Calculated properties

Compound; System; Method; Remark; Result
SiH3 adsorbed on Si-terminated NbSi2(10-12) precovered with 5.2 I per nm²; 1.53 nm² cell; optB88-vdW//rev-vdW-DF2; "the same calculation in rev-vdW-DF2 missed its lab check on clean surfaces; the layer rearranges into a higher form than its reference, and a lower one may exist; an adsorbed state may be short-lived"; "ΔE_f [SiH₄(g)/H₂(g) reference] -0.67 eV; ΔΔE_ads vs. clean surface (positive = weaker binding) 0.18 eV"
C₂H₅ on Ru(0001) with 1.9 chd nm⁻² preadsorbed; 1.59 nm² cell, chd: 1,3-cyclohexadiene; r²SCAN+rVV10//rev-vdW-DF2; the same calculation in rev-vdW-DF2 missed its lab check on clean surfaces; ΔE_f [CH₄(g)/H₂(g) reference] 0.97 eV
N(CH₃)₂ on the Al-terminated (101̄1) surface of Ni₂Al₃; -; r²SCAN+rVV10//rev-vdW-DF2; the same calculation in rev-vdW-DF2 missed its lab check; formation energy relative to CH₄(g), NH₃(g) and H₂(g) 0.50 eV
SiH3SiH2 adsorbed on Si-terminated Mo3Si(110) precovered with 7.4 Br per nm²; 1.35 nm² cell; RPBE//rev-vdW-DF2; "the same calculation in rev-vdW-DF2 missed its lab check on clean surfaces; the layer rearranges into a higher form than its reference, and a lower one may exist; an adsorbed state may be short-lived"; ΔE_f [SiH₄(g)/H₂(g) reference] 1.29 eV
extra O atom at an interstitial site near the amorphous Al₂O₃/amorphous SiO₂ interface; 0.9 Å into the amorphous Al2O3 from interface 2, bonded to 4 Al at charge +2, bonded to 4 Al at charge -2, Fermi level at the VBM of amorphous Al2O3, against O2 molecules; DFT (r2SCAN); "one site in one model; the defect moves or rebonds away from this site; a charge may be bound only by the small cell; not checked against measurements"; formation energy of the defect with charge q = -1 1.40 eV
adsorbed AlH(CH₃) on the aluminum-terminated (110) surface of Al₃Ta already bearing 3.6 N(CH₃)₂ per square nanometer; 1.4 nm² cell; optB88-vdW//rev-vdW-DF2; "the same calculation in rev-vdW-DF2 missed its lab check on clean surfaces; an adsorbed state may be short-lived"; "E_form (ref. Al(s), CH₄(g)) -0.41 eV; ΔΔE_ads vs. clean surface (positive = weaker binding) -0.36 eV"
cyclo[CCHCH₂CHCHCHCHCH] surface species on rhodium (100); -; RPBE//rev-vdW-DF2; the same calculation in rev-vdW-DF2 missed its lab check; ΔE_f [CH₄(g)/H₂(g) reference] 9.64 eV
H_i near the o-Hf₀.₅Zr₀.₅O₂(100)/a-Al₂O₃ interface; 0.2 Å into the orthorhombic Hf0.5Zr0.5O2 from interface 2, bonded to 1 O at charge +1, bonded to 1 Al at charge -1, Fermi level at the VBM of orthorhombic Hf0.5Zr0.5O2, against H2 molecules; DFT (r2SCAN); "one site in one model; not checked against measurements"; formation energy of the defect with charge q = +1 -2.11 eV
Ru(cyclo[C(CH₂CH₂)CHCHCHCH]) adsorbed on Al/Ru-terminated RuAl(110); -; rev-vdW-DF2; this method missed its lab check; formation energy referenced to solid Ru and gas-phase CH₄ and H₂ 6.49 eV
extra In atom at an interstitial site near the amorphous HfO₂/amorphous InGaZn₄O₇ interface; 4.4 Å into the amorphous InGaZn4O7 from interface 1, bonded to 5 O at charge +3, Fermi level at the VBM of amorphous InGaZn4O7, against tetragonal In; hybrid DFT (HSE06); "one site in one model; includes a wider rearrangement of the stack; the defect moves or rebonds away from this site; not converged with the cell's size; a hybrid's energy for a metal is a doubtful reference; not checked against measurements"; formation energy of the defect with charge q = +3 -6.02 eV
near-interfacial O vacancy in the Al₂O₃/GaAs(001) heterostructure (Ga-terminated substrate); 1.3 Å into the amorphous Al2O3 from interface 2, the lower cation-terminated (001) face of GaAs against Al2O3, at a site bonded to 2 Al + 1 Ga, Fermi level at the VBM of GaAs, against O2 molecules; DFT (r2SCAN); "one site in one model; not converged with the cell's size; a lower structure may be missing; not checked against measurements"; formation energy of the defect with charge q = +2 3.70 eV
Ir(CH2CCH2)(CO)3 adsorbed on Ir(111) precovered with 6.2 CH3C per nm²; 1.61 nm² cell; r²SCAN+rVV10//rev-vdW-DF2; "the same calculation in rev-vdW-DF2 missed its lab check on clean surfaces; an adsorbed state may be short-lived"; "formation energy relative to Ir(s), CH₄(g), H₂O(g) and H₂(g) 8.69 eV; ΔΔE_ads vs. clean surface (positive = weaker binding) 2.06 eV"